With r2SCAN, we obtain for Au₅In(110) surface (P2/m) (slab thickness = 5.7 Å) (remark: doubtful: the cells may differ in a second way, such as a distortion that only some of them made, so their differences needn't come from the stated change) a WF of 4.8 eV.